LDA gives β-diarsenic tritelluride in R-3m, rhombohedral ((0001) biaxial strain, ε = -1.6%) a wavenumber of the lowest-lying optical phonon at the Brillouin zone centre (negative if imaginary) of 60.21 1/cm.